Computed values

crystal & space group & theory & remark & result \\
\hline
ScIr4Ga3 & P4/mmm & DFT-r2SCAN & - & CIE 1976 lightness 74; a* coordinate in CIELAB color space 0.00; yellowness (b*) -2; CIE 1976 a,b chroma 2 \\
YPt$_{2}$Ge$_{2}$ & #12 & DFT-r2SCAN & - & minimum Pt–Ge interatomic distance 2.50 Å; minimum Y–Ge interatomic distance 2.98 Å \\
C$_{21}$H$_{21}$OP & #146 & r2SCAN+rVV10 & - & splitting of the top two valence bands 0.00 eV \\
YAgOSe & P4/nmm & DFT-r2SCAN & - & mean Bader effective charge Q$_{B}$ of Ag 0.26 e; mean Bader effective charge Q$_{B}$ of Y 2.17 e; mean Bader effective charge Q$_{B}$ of O -1.42 e; mean Bader effective charge Q$_{B}$ of Se -1.01 e \\
LaCoGa & P21/c & DFT-r2SCAN & - & Ga 4s PDOS per atom integrated over occupied states 1.2; gallium 4s band centre (filled states only, Fermi level at zero) -6.42 eV; Ga 4p PDOS per atom integrated over occupied states 2.2; gallium 4p band centre (filled states only, Fermi level at zero) -2.10 eV \\
ScZrZn4 & Immm & DFT-r2SCAN & - & K$_{0}$ 98 GPa \\
SrLaIn$_{4}$ & #216 & DFT-r2SCAN & - & V$_{zz}$(Sr) 0.00 ×10²¹ V/m²; V$_{zz}$(La) 0.00 ×10²¹ V/m²; V$_{zz}$(In) 7.84 ×10²¹ V/m²; indium electric field gradient (EFG) asymmetry parameter 0.00; magnitude of e²qQ/h at the In site 146 MHz; highest In NQR frequency 24.4 MHz \\
Sc$_{4}$Se$_{3}$S & #65 & DFT-r2SCAN & metallic, and in good metals electrons carry most of the heat & electronic contribution to the thermal conductivity at room temperature (Wiedemann–Franz law) 12 W/m·K; ratio of bulk modulus to shear modulus 1.95; v$_{l}$ 5.70 km s⁻¹; transverse sound velocity 3.15 km s⁻¹; Debye sound velocity v$_{D}$ 3.51 km s⁻¹; Debye temperature θ$_{D}$ 387 K; κ$_{L}$,min 0.91 W/m·K \\